Simulation summary

According to r2SCAN on HSE06 geometries, La incorporated on the Hf sublattice complexed with an interstitial Li atom in baddeleyite-type hafnium oxide (charge +2, spin 1, about C1 symmetry, nucleus: O with 1 O at 2.10 Å and 4 Hf at 2.17 to 2.49 Å, 4.81 Å from the atom with the most spin) has an e²qQ/h for ¹⁷O of -6.47 MHz and a spin-up minus spin-down electron count in the atom's Voronoi cell of 0.432 electrons. At the optB86b-vdW on r2SCAN geometries level, Bi incorporated on the N sublattice in AlNTi2 [P6_3/mmc] (remark: not checked against measurements) shows a Bi impurity formation energy, referenced to bulk Bi and N2 of 11.42 eV. According to rev-vdW-DF2, inward diffusion of F at the Si-terminated PtSi(011) surface (axes b < a < c, the most weakly bound atom of an adsorbed layer of 5.1 F atoms/nm² (4 per cell), with the others left on the surface, from its most stable site on the surface to that up to 2.37 Å deep) (remark: not checked against measurements; the saddle leads to a state with a displaced host atom) has a ZPE-uncorrected overall barrier of 4.85 eV, a barrier zero-point correction ΔZPE of 0 eV and an attempt frequency at 300 °C of 8.6e+11 s⁻¹. According to HSE06 on r2SCAN+rVV10 geometries, magnesium- and tantalum-codoped wurtzite GaN, with 16.7% and 8.33% of cation sites occupied, respectively (zero pressure, single Ga36Mg8Ta4N48 SQS realization, uniform (no nucleation or domain walls) switching through the layered hexagonal structure) has a computed band gap (at the transition state) of 2.33 eV.